A15 Ti3Ir by vdW-DF-cx → electronic density of states near the Fermi level (within about 0.2 eV) 1.350 states/eV per atom
InB3N2As2 [P3m1] by r2SCAN meta-GGA → electronic density of states near the Fermi level (within about 0.2 eV) 0.057 states/eV per atom